monoclinic Ge3 Se3 Sn1 Te1 (Pm), -1.2% isotropic strain within the (001) plane by rev-vdW-DF2 (remark: doubtful: the gap is so narrow that the bands may be inverted) → conduction-band effective mass 0.20 m_e
trigonal Ir3 Ru3 Ti2 (P$\bar{3}$m1) by LDA → DOS near E$_{F}$ (about ±0.4 eV) 1.000 states/eV per atom
monoclinic Cd1 Mn1 Se2 (Cm), (001) biaxial strain, ε$_{∥}$ = +1.6%, ε$_{⊥}$ = 0 by r2SCAN (remark: doubtful) → reciprocal of the direction-averaged inverse hole effective mass 0.441 m_e
monoclinic Co10 Cu1 Pd1 (Cm) by EAM (force field) → lowest Γ-point phonon frequency excluding acoustic modes (imaginary reported as negative) 88.63 cm^-1
MoReTe4 (P-6m2) by HSE06 → calculated energy band gap 0.00 eV
orthorhombic Au4 Ti1 (Pnma) by PET-MAD-S 1.6 (machine-learned potential) → lowest Γ-point phonon frequency excluding acoustic modes (imaginary reported as negative) 29.99 cm^-1
monoclinic Ag4 Cd2 Ge1 S8 Si1 (Pm), -2% isotropic strain within the (001) plane by r2SCAN → atomic volume 22.2 Å3/atom
orthorhombic Cu1 Mo1 Ru1 W1 (Pmm2) by LDA+SOC → DOS near E$_{F}$ (about ±0.2 eV) 0.764 states/eV per atom, mean magnitude of the group velocity on the Fermi surface 3.790 10⁵ m/s